Calculated properties

HSE06 hybrid DFT run on oxygen vacancy in amorphous indium–zinc oxide (In:Zn atomic ratio 1:2), mean over samples, Fermi level at the conduction band minimum, against ½O2 (remark: a learned potential made the glass; not checked against measurements) finished: lowest formation energy plus long-range migration barrier (charge +2) = 2.84 eV
HSE06 hybrid DFT run on oxygen vacancy in 1:3:2 amorphous In-Ga-Zn oxide (In:Ga:Zn cation ratio), 168-atom sample no. 6, Fermi level at the conduction band minimum, against ½O2 (remark: a learned potential made the glass; not checked against measurements) finished: lowest formation energy plus long-range migration barrier (charge +2) = 4.41 eV
r2SCAN meta-GGA run on hydrogen interstitial defect in amorphous In-Ga-Zn oxide of metal composition In:Ga:Zn = 3:2:1, 174-atom sample no. 6, Fermi level at the conduction band minimum, against ½H2 (remark: a learned potential made the glass; the activation energy is too high, to judge by measurements) finished: lowest formation energy plus long-range migration barrier (charge +1) = -0.07 eV
r2SCAN meta-GGA run on hydrogen interstitial (H_i) in amorphous In-Zn oxide with In:Zn = 2:1, 168-atom sample no. 2, Fermi level at the conduction band minimum, against ½H2 (remark: a learned potential made the glass; the activation energy is too high, to judge by measurements) finished: lowest formation energy plus long-range migration barrier (charge +1) = -0.40 eV
HSE06 hybrid DFT run on V_O defect in amorphous InGaZnO₄ generated with a cooling rate of 270 K/ps, 168-atom sample no. 2, Fermi level at the conduction band minimum, against ½O2 (remark: a learned potential made the glass; not checked against measurements; corrected for the glass's own relaxation) finished: lowest formation energy plus long-range migration barrier (charge +2) = 3.57 eV
r2SCAN meta-GGA run on interstitial H in amorphous In-Ga-Zn oxide (In:Ga:Zn = 3:1:2), 168-atom sample no. 2, Fermi level at the conduction band minimum, against ½H2 (remark: a learned potential made the glass; the activation energy is too high, to judge by measurements) finished: lowest formation energy plus long-range migration barrier (charge +1) = -0.09 eV
HSE06 hybrid DFT run on an O vacancy in amorphous Ga-Zn oxide (Ga:Zn = 1:5), 150-atom sample no. 3, Fermi level at the conduction band minimum, against ½O2 (remark: a learned potential made the glass; not checked against measurements) finished: lowest formation energy plus long-range migration barrier (charge +2) = 4.70 eV
r2SCAN meta-GGA run on hydrogen interstitial defect in amorphous In-Ga-Zn oxide of metal composition In:Ga:Zn = 1:4:1, 174-atom sample no. 8, Fermi level at the conduction band minimum, against ½H2 (remark: a learned potential made the glass; the activation energy is too high, to judge by measurements) finished: lowest formation energy plus long-range migration barrier (charge +1) = 0.64 eV